Simulation summary

We ran optB86b-vdW on Mn₃Re₃Cd₂Ge₄ (space group Cmmm) (remark: doubtful: it includes the strain energy of another functional's geometry) and found that its formation energy referenced to the P6/mmm phases of Mn₃CdGe₂ and Re₃CdGe₂ is -14.93 meV per atom.